{"formula": "O out-diffusion at Si-terminated NbSi₂(101̄2)", "case": "the most weakly bound atom of an adsorbed layer of 9.8 O atoms/nm² (10 per cell), with the others left on the surface, from its most stable site 2.15 to 4.3 Å deep to that up to 2.15 Å deep", "xc": "rev-vdW-DF2", "remark": "not checked against measurements; the layer reconstructs the surface, and other reconstructions may be lower; not the effective barrier, as the route passes a lower minimum that would trap the atom", "energy of the saddle point relative to the starting site (without zero-point energy) [eV]": 0.80}
{"formula": "oxygen in-diffusion at Cu(100)", "case": "the most weakly bound atom of an adsorbed layer of 5.1 O atoms/nm² (3 per cell), with the others left on the surface, from its most stable site up to 2.15 Å deep to that 2.15 to 4.3 Å deep", "xc": "r²SCAN+rVV10 on rescaled rev-vdW-DF2 geometries", "remark": "not checked against measurements; not the effective barrier, as the route passes a lower minimum that would trap the atom", "energy of the saddle point relative to the starting site (without zero-point energy) [eV]": 1.05}